Within optB88-vdW//rev-vdW-DF2, CH₃C(N)N on Cu(111) (remark: the same calculation in rev-vdW-DF2 missed its lab check) is found to have a ΔEf (vs. CH₄(g), NH₃(g), H₂(g)) of 4.05 eV.